crystal, method, remark, log10 of the desorption rate constant in s⁻¹ (200 °C), log10 of the desorption rate constant in s⁻¹ (300 °C), log10 of the desorption rate constant in s⁻¹ (400 °C)
SiI2 adsorbed on Si-terminated ZrSi2(021) (axes c < a < b), detailed balance with unit sticking on r2SCAN+rVV10//rev-vdW-DF2, the same calculation in rev-vdW-DF2 missed its lab check on binding energies, -11.8, -6.8, -3.3
CF2CCHC(CF2)OH adsorbed on θ-CuAl2(001) with Al termination, detailed balance with unit sticking on rev-vdW-DF2, "this method missed its lab check on binding energies; some starts fell apart, so it may be short-lived", -14.6, -8.5, -4.3
PtF5 adsorbed on Si-terminated PtSi(011) (axes b < a < c), detailed balance with unit sticking on RPBE//rev-vdW-DF2, "the same calculation in rev-vdW-DF2 missed its lab check on binding energies; some starts fell apart, so it may be short-lived", -38.0, -28.4, -21.7
WBr3 on Si-terminated tetragonal WSi2(112), detailed balance with unit sticking on optB88-vdW//rev-vdW-DF2, the same calculation in rev-vdW-DF2 missed its lab check on binding energies, -38.8, -28.9, -21.9